{"formula": "AlN", "case": "Sc–Li complex (Sc_Al–Li_Al), charge -1, spin 1/2, about Cs symmetry, nucleus: N with 3 Al at 1.84 to 1.89 Å, 1 Li at 1.98 Å and 1 Sc at 2.78 Å, 3.35 Å from the atom with the most spin", "xc": "DD-PBE0 on HSE06 geometries", "¹⁴N isotropic hyperfine coupling constant [MHz]": 2.37, "axial part b of the ¹⁴N hyperfine interaction (A∥ = a_iso + 2b) [MHz]": 1.40, "¹⁴N quadrupole coupling constant e²qQ/h [MHz]": 1.03, "spin density integrated over the atom's Voronoi cell [electrons]": 0.025}